Simulation summary

With r²SCAN, we obtain for Mo3 Nb1 Ru4 in P-6m2, #187 a mean atomic volume of 15 Å^3/atom.
With r²SCAN+SOC, we obtain for N1 Sn1 Zr2 in P6<sub>3</sub>/mmc, #194 a mean atomic volume of 17 Å^3/atom.
With PET-OMAD-S (machine-learned potential), we obtain for C3 Hf1 Nb1 Ta1 in Imm2, #44 a mean atomic volume of 11 Å^3/atom.
Calculations on Ba2 O6 Sb1 in Fm-3m, #225 with GGA-PBEsol yield an E<sub>form</sub> of -1.6 eV/atom.
With GGA-PBEsol, we obtain for chalcopyrite CuBS<sub>2</sub> (+1.5% biaxial strain in the (100) plane) a strain energy per atom of 3.508 meV atom⁻¹ and a half-trace of the in-plane stress tensor (compression negative) of 2.697 GPa.
Calculations on F1 Hg1 in I4/mmm, #139 with LDA (remark: doubtful: it relaxed to a cell whose proportions differ from the given one's by over 8%; without LO-TO splitting) yield a highest optical phonon frequency at Γ of 331 cm^-1.
Calculations on F2 N2 Zn1 in C2/m, #12 (at 0.5 GPa) with HSE06+D3(BJ) yield a lowest Γ-point phonon frequency excluding acoustic modes (imaginary reported as negative) of 54.92 cm^-1.
Calculations on ordered ZrNbAl<sub>0.75</sub>Ga<sub>0.25</sub> in Amm2, #38 with SOGGA11 yield a mean atomic volume of 20 Å^3/atom.
Calculations on Be3 Hg2 Se6 Zn1 in P3m1, #156 with GGA-PBEsol yield a bulk modulus of 62 GPa.
With PET-MAD-S 1.6 (machine-learned potential), we obtain for Mg2Zn4TeSSe4 in C2/m (remark: without LO-TO splitting) a highest optical phonon frequency at Γ of 304 cm^-1.
Calculations on Ag1 Sc1 Se2 in P3m1, #156 with GGA-PBEsol yield an electron effective mass m* of 0.77 mₑ.
Calculations on Cd1 Cu2 Ge1 S2 Se2 in Fmm2, #42 (-1.2% biaxial strain in the (001) plane) with LDA yield a theoretical E<sub>g</sub> (direct) of 0.152 eV.